DFT results

We ran r2SCAN with spin-orbit coupling on Hg<sub>2</sub>PoTe in Pbam and found that its E<sub>inv</sub> (r2SCAN, negative for inverted bands) is 0.20 eV.
We ran r2SCAN with spin-orbit coupling on Pb<sub>2</sub>Mg<sub>3</sub>Na<sub>2</sub> in Ibam and found that its E<sub>inv</sub> (r2SCAN, negative for inverted bands) is -0.42 eV.
When Bi<sub>2</sub>As<sub>2</sub>Se<sub>3</sub> in R-3m is calculated with r2SCAN with spin-orbit coupling, the E<sub>inv</sub> (r2SCAN, negative for inverted bands) is -1.20 eV.
When ordered Ba<sub>0.5</sub>Ca<sub>0.5</sub>Sn<sub>2</sub> in P-3m1 is calculated with r2SCAN with spin-orbit coupling, the E<sub>inv</sub> (r2SCAN, negative for inverted bands) is -0.59 eV.